- NF3 adsorbed on bare rutile SnO2(110), coverage 0.78 per nm², reacted: split into NO (with O from the surface, unbound) and 3 × F (on Sn), 3 F-N bonds opened: rev-vdW-DF2//r2SCAN+rVV10 (remark: not checked against measurements; depends on the slab's thickness; other products may be lower) reactive adsorption energy relative to the gas-phase molecule (negative = exothermic) -5.86 eV
- HfO$_{2}$(001) (monoclinic, fluorinated, bridging F: 7.6 nm⁻²), O atom (bonded to C, and to Hf of the surface) of intact adsorbed CO2, coverage 0.95 per nm²: r2SCAN+rVV10 (remark: one of several forms of this termination; the surface is metastable, as it has a lower form) internuclear distance of the oxygen-carbon bond 1.17 angstrom, O–Hf(surf) bond length 2.43 angstrom, height above the topmost non-hydrogen atom of the adsorbate-free surface 1.0 angstrom
- otherwise clean Si(001)-2×1 with in-plane strain ε∥ = −1.5%, reaction SiH2Cl* → SiH2* + Cl* (decomposition of an adsorbed fragment; the group's Cl moves to a surface Si atom that is three or more bonds from its site, and its Si atom bonds to a surface Si atom that is two bonds from its site) at the two atoms of one dimer (Si-SiH2Cl and Si-Cl), 2.29 nm² cell: HSE06-D3(BJ)//r2SCAN+rVV10 (remark: not checked against measurements; a state with two lone dangling bonds may have a lower, spin-polarized form; the reference surface relaxed to a lower form) energy change of the reaction -0.47 eV
- β-Si$_{3}$N$_{4}$(0001) (NH$_{2}$: 6.0/nm², NH: 6.0/nm²), reaction N-SiH(NMe2)2* + N → N-SiH(NMe2)(NMeCH2)* + NH (hydrogen abstraction by a radical; following N-H* + SiH(NMe2)3 → N-SiH(NMe2)2* + HNMe2; the grafted Si is bonded to one NH of the surface), 1.50 nm² cell: HSE06-D3(BJ)//r2SCAN+rVV10 (remark: not checked against measurements; no other adsorption site was searched) binding energy of the reactant to the surface (negative if bound) -0.08 eV
- hydrogen-terminated germanium (111) with one hydrogen atom on every surface atom, band of the bend of GeH bonded to three Ge (8 modes per cell) at the reacting site after the step Ge-H* + Hf(NMe2)4 → Ge-Hf(NMe2)3* + HNMe2, 1.2 nm² cell: r2SCAN+rVV10 (remark: the product may have lower forms) minimum harmonic wavenumber among the band's modes 560 cm^-1, harmonic wave number of the uppermost mode in the band 599 cm^-1
- alpha-Al$_{2}$O$_{3}$, silicon–zinc defect pair (Si$_{Al}$–Zn$_{Al}$), charge +1, spin 1/2, about C1 symmetry, nucleus: O with 3 Al at 1.87 to 1.95 Å and 1 Zn at 1.92 Å, 3.91 Å from the atom with the most spin: HSE06 ¹⁷O isotropic hyperfine coupling constant -23.7 MHz, ¹⁷O anisotropic HFCC A$_{aniso}$ (A∥ = A$_{iso}$ + 2A_aniso) -29.9 MHz, ¹⁷O C$_{Q}$ -4.44 MHz, η$_{EFG}$ 0.74, ∫(ρ↑ − ρ↓) dV over the atom's Voronoi cell 0.174 electrons, l = 0 projected spin population in the atom's PAW sphere 0.004 electrons
- rhombohedral YOF (R-3m), selenium atom occupying an oxygen lattice site (Se$_{O}$): r2SCAN with HSE06 band edges (remark: the carriers may be the host's own; a charge may not be stable; the host's gap may be too narrow; the carriers probably lie mostly on the host's atoms) acceptor ionization energy (-1/0) 5.90 eV, (-1/0) thermodynamic transition level below the conduction band edge 0.74 eV, (-2/-1) thermodynamic transition level above the valence band edge 6.10 eV, (-2/-1) thermodynamic transition level below the conduction band edge 0.54 eV
- formation of [MoO(C$_{5}$H$_{7}$O$_{2}$)(OH)$_{2}$(H$_{2}$O)] and H$_{2}$O from [MoO(OH)$_{3}$(H$_{2}$O)] and C$_{5}$H$_{8}$O$_{2}$ in aqueous solution, ligand, in any protonation state: acetylacetonate: PBE0-D3(BJ)/SMD//B3LYP-D4 with 12 explicit outer waters (remark: not checked against measurements, and ωB97M-V/SMD's mean absolute error on binding constants is 2.5 log units) logarithmic equilibrium constant log K at 25 °C 4.8